r2SCAN predicts that Sr$_{4}$PbTi$_{3}$O$_{12}$ (space group Cm) has a net magnetization of 0.00 Bohr magnetons per atom.
HSE06 + SOC gives Zn0.6875Cd0.3125Se/CdSe on CdS0.8125Se0.1875(001) a conduction band lineup (CdSe measured from Zn$_{0.6875}$Cd$_{0.3125}$Se) of -0.463 eV, a valence band lineup (Zn$_{0.6875}$Cd$_{0.3125}$Se measured from CdSe) of -0.0173 eV, a calculated bandgap of Zn$_{0.6875}$Cd$_{0.3125}$Se of 1.80 eV and a calculated bandgap of CdSe of 1.32 eV.
r2SCAN+rVV10 with HSE06 band edges gives a P$\bar{3}$m1 La$_{2}$O$_{3}$(0001)/P$\bar{3}$m1 Ba$_{5}$Nb$_{4}$O$_{15}$(0001) heterostructure a valence band lineup (La$_{2}$O$_{3}$ measured from Ba$_{5}$Nb$_{4}$O$_{15}$) of 0.606 eV and a conduction band lineup (La$_{2}$O$_{3}$ measured from Ba$_{5}$Nb$_{4}$O$_{15}$) of 1.78 eV.
r2SCAN+rVV10 predicts that a Fm$\bar{3}$m LiBr(110)/I$\bar{4}$2d CuInS$_{2}$(110) junction has a work of separation per unit area of 0.692 J m⁻², a shortest nearest-neighbour distance across the interface of 2.49 angstrom and a potential step due to the interface dipole of -0.681 eV.
r2SCAN+rVV10 with HSE06 band edges predicts that R3m InSe(0001) on P4/nmm NdOCl(001) (remark: 4f levels left out) has a valence band lineup (InSe measured from NdOCl) of 2.32 eV and a conduction band lineup (InSe measured from NdOCl) of -2.50 eV.
r2SCAN predicts that Ti$_{8}$Ga$_{4}$N (space group P4/mmm) (face: (0 0 1)) has a relative area of the {001} form in the equilibrium morphology of 18 %.
r2SCAN+rVV10 predicts that a Fm$\bar{3}$m Al(111)/R$\bar{3}$c Cr$_{2}$O$_{3}$(0001) junction has a shortest nearest-neighbour distance across the interface of 1.85 angstrom and a potential step due to the interface dipole of 0.896 eV.
r2SCAN+rVV10 with HSE06 band edges predicts that a Fm$\bar{3}$m KCl(110)/Fm$\bar{3}$m Mg$_{2}$Ge(110) heterostructure, fit 2 has a valence band lineup (KCl measured from Mg$_{2}$Ge) of -5.69 eV and a conduction band lineup (KCl measured from Mg$_{2}$Ge) of 0.480 eV.
r2SCAN+rVV10 predicts that a F$\bar{4}$3m ZnSe(110)/I$\bar{4}$2d AgAlS$_{2}$(101) junction has a work of separation per unit area of 0.409 J m⁻², a shortest nearest-neighbour distance across the interface of 2.27 angstrom and a potential step due to the interface dipole of -0.416 eV.
r2SCAN gives a Ni$_{2}$Si contact on In$_{2}$AsP(110) an interface energy of 1.30 J m⁻².
r2SCAN+rVV10 gives a P2$_{1}$/c SrBiO$_{3}$(10$\bar{1}$)/F$\bar{4}$3m GaSb(110) junction a work of separation per unit area of 1.77 J m⁻², a shortest nearest-neighbour distance across the interface of 1.83 angstrom and a potential step due to the interface dipole of -0.927 eV.
r2SCAN+rVV10 with HSE06 band edges gives Fm-3m NbN(100) on Fm-3m LiF(100) (remark: this method failed a lab check: a barrier's change between two metals on one substrate) a Φ$_{Bn}$ of 4.95 eV and a Φ$_{Bp}$ of 6.90 eV.
r2SCAN+rVV10 predicts that P4/nmm PrOI(001) on Fm-3m LiF(100) has a work of separation per unit area of 0.215 J m⁻², a shortest nearest-neighbour distance across the interface of 3.20 angstrom and a potential step due to the interface dipole of 0.211 eV.
r2SCAN gives Pt3Ni on amorphous Al2O3 (remark: a learned potential made the glass; this method failed a lab check: effective work function on HfO₂) an effective workfunction Φ$_{eff}$ of 5.11 eV.
r2SCAN gives strontium tetrafluoroborate (space group P$\bar{4}$n2) an E$_{form}$ of -3.44 eV per atom. In the lab, Sr(BF4)2 (phase not stated) shows a formation enthalpy of -921 kcal/mol (298 K).
r2SCAN+rVV10 gives an Im$\bar{3}$m Mo(100)/I4/m Ti$_{4}$O$_{5}$(001) junction a work of separation per unit area of 3.10 J m⁻², a shortest nearest-neighbour distance across the interface of 2.21 angstrom and a Φ(Mo) − Φ(Ti$_{4}$O$_{5}$) of 1.91 eV.